DFT results

- Ga8P4As3Sb (P3m1, #156), uniaxial strain ε = +2% along [11-20]: GFN1-xTB (tight binding) energy difference ΔE with respect to the unstrained lattice 2.333 meV atom⁻¹, uniaxial stress σ (positive in tension) 1.615 GPa
- Ta3Sn (Pm-3n, #223), (110)-plane biaxial strain: +2%: PBEsol theoretical band gap Eg 0.00 eV; vs lab value: unstrained Ta3Sn (A15, Pm-3n): band gap = 0 eV (a metal, no gap)
- TlPdF3 (Pm-3m): r2SCAN+SOC density of states within about 0.2 eV of the Fermi energy 0.293 states/eV per atom
- Cu3In (Fm-3m, #225): r2SCAN+SOC ΔEf 0.02 eV atom⁻¹
- SnNi3 (I4/mmm, #139): r2SCAN ΔEf -0.11 eV atom⁻¹; vs lab value: SnNi3 (P63/mmc): formation enthalpy = -97.3 kJ/mol (298 K)
- CsIn4I5 (R-3m, #166): HSE06 theoretical band gap Eg 2.16 eV
- IrRh7 (Fm-3m, #225): PET-MAD-S 1.6 (machine-learned potential) (remark: without LO-TO splitting) highest Γ-point phonon frequency 234 1/cm
- LuBiO4 (I41/amd, #141): DD-PBE0 theoretical band gap Eg 2.35 eV
- Ti8C2N3 (C2/m, #12): PET-OMat-S (machine-learned potential) arithmetic mean of the Voigt and Reuss shear moduli 93.96 GPa, Hill-averaged Young's modulus 238.4 GPa, Poisson's ratio (Hill) 0.269, polycrystalline longitudinal sound velocity 7.880 km s⁻¹, transverse acoustic velocity vT in polycrystalline form 4.432 km s⁻¹, Debye temperature from elastic constants 641.5 K
- C8H4N2Se2 (P21/c, #14), P = 1.5 GPa: MACE-MPA-0+D3(BJ) (machine-learned potential) average volume per atom 12.4 Å^3/atom
- Sr2Fe3O5 (Cmmm, #65), AFM, alternating (001) planes: r2SCAN density of states within about 0.4 eV of the Fermi energy 0.238 states/eV per atom, largest single-site spin moment (m_max) 3.496 Bohr magnetons, ΔE relative to the FM-initialized calculation -0.43 meV per Fe atom
- Co2AgCu (Cm): r2SCAN average volume per atom 12.7 Å^3/atom
- In2S2Te (Immm), on the lattice of Sc2S2Te: LDA theoretical band gap Eg 0.00 eV
- TiSnPt2S8 (C2/m, #12): GFN1-xTB (tight binding) (remark: doubtful) electron effective mass m* 0.92 m0
- In2CoNiSn2 (R3m, #160), (11-20)-plane biaxial strain: +1.6%: r2SCAN (11-20) out-of-plane strain -1.449 %
- Ti8Rh (I4/mmm, #139): MACE-MPA-0 (machine-learned potential) C11 69.33 GPa, C12 179.4 GPa, C13 102.7 GPa, C33 159.7 GPa, C44 39.26 GPa
- V2CrRh5 (Imm2, #44): r2SCAN (remark: doubtful) ρ 10.29 g/cm^3, mean nearest-neighbour distance 2.624 Å, lattice constant a 5.416 Å, unit-cell edge length b 8.587 Å, unit-cell edge length c 9.273 Å
- Na2LaSbTe3S (Pm, #6): r2SCANh theoretical min. direct gap 2.154 eV
- Mn2FePtNi8 (Cm), -0.8% biaxial strain in the (100) plane: HISS density of states within about 0.4 eV of the Fermi energy 0.185 states/eV per atom, spin polarisation of the electronic states near the Fermi level 6.37 %, largest single-site spin moment (m_max) 4.016 Bohr magnetons
- YAuZn2Ge (I4mm, #107), cell parameters taken from CaAuZn2Ge: HSE06 theoretical band gap Eg 0.00 eV
- La3PdNi2 (P4/mmm, #123): LDA theoretical band gap Eg 0.00 eV
- CdHg7Te8 (C2/m, #12): v2-sregTM theoretical band gap Eg 0.00 eV
- Mn4Fe8NiPt (C2): PBEsol (remark: doubtful) total magnetic moment per atom 0.55 μB/atom
- NbW4Mo2 (Cm, #8): r2SCAN average volume per atom 16.1 Å^3/atom